Calculated properties

| Formula | Symmetry | System | Theory | Result |
|---|---|---|---|---|
| LaAuCd | P-62m | (20-21) surface | DFT (r2SCAN) | E_surf 0.95 J/m^2 |
| Cd4BeTe5 | I-4 | - | strained cells' levels (r2SCAN, without spin-orbit coupling) | deformation potential E_def of the valence band 1.7 eV |